{"formula": "Bi2S2Te", "sg": "R-3m", "case": "sheet, 3 layers", "xc": "HSE06+D3", "cleavage energy [J/m2]": 0.2}